Computed values

We ran ωB97M-V with measured sublimation enthalpies and rev-vdW-DF2's formation energy of the solid on the reaction Ru(EtCp)2(g) + Al(C2H5)3(g) → RuAl(s) + 11/6 EtCpH(g) + 7/2 C2H4(g) + 1/6 CH4(g) (EtCpH: 1-ethylcyclopentadiene) (remark: this method missed its lab check) and found that its 298 K reaction enthalpy is 1.48 eV.
We ran CCSD(T) with measured sublimation enthalpies and rev-vdW-DF2's formation energy of the solid on the reaction NiCp(NO)(g) + 6 SiH2Cl2(g) → NiSi2(s) + CpH(g) + 4 SiHCl3(g) + 7/2 H2(g) + NO(g) and found that its 298 K reaction enthalpy is -0.94 eV.
We ran CCSD(T) with measured sublimation enthalpies on the reaction NiCp(NO)(g) + 5 H2O(g) → Ni(s) + 5 CO(g) + 15/2 H2(g) + NO(g) and found that its 298 K reaction enthalpy is 6.20 eV.
When the reaction Ir(acac)3(g) + 3 chd(g) → Ir(s) + 7/2 C6H6(g) + 6 CH3CHO(g) (acac: acetylacetonate, chd: 1,3-cyclohexadiene) is calculated with ωB97M(2) with measured sublimation enthalpies (remark: the same calculation in ωB97M-V missed its lab check), the 298 K reaction enthalpy is 0.87 eV.
We ran ωB97M-V with measured sublimation enthalpies on the reaction CoCp(CO)2(g) + 12 H2O(g) → Co(s) + 7 CO2(g) + 29/2 H2(g) (remark: this method missed its lab check) and found that its 298 K reaction enthalpy is 2.65 eV.
When the reaction 3 Ni(EtCp)2(g) + 11/2 AlCl3(g) → Ni3Al(s) + 9/2 AlCl(g) + 21 C2H2(g) + 12 HCl(g) is calculated with ωB97M-V with measured sublimation enthalpies and rev-vdW-DF2's formation energy of the solid (remark: this method missed its lab check), the 298 K reaction enthalpy is 61.74 eV.
When the reaction TiCpCl3(g) + 3 Al(C2H5)3(g) → TiAl(s) + AlCp(g) + AlCl3(g) + 9 C2H4(g) + 9/2 H2(g) is calculated with ωB97M(2) with measured sublimation enthalpies and rev-vdW-DF2's formation energy of the solid (remark: the same calculation in ωB97M-V missed its lab check), the 298 K reaction enthalpy is 8.66 eV.
We ran ωB97M(2) with measured sublimation enthalpies on the reaction Ru(acac)3(g) + 45/16 Al(CH3)3(g) → Ru(s) + 45/16 Al(acac)(CH3)2(g) + 3/8 CHCCHCO(g) + 9/4 CH4(g) (acac: acetylacetonate) (remark: the same calculation in ωB97M-V missed its lab check) and found that its 298 K reaction enthalpy is -6.44 eV.